DFT results

r2SCAN+rVV10 gives the reaction InMe3 → InMe2* + Me* (dissociative adsorption) on (2×2)-O/Ru(0001) with 1/4 ML of O at hcp sites (1.01 nm² cell) (remark: the saddle covers only a later part of the step; the saddle may be that of another motion) a d(In–C) at the TS (bond cleaved) of 2.72 Å and a lower bound on the imaginary frequency of the transition state of 29 cm^-1.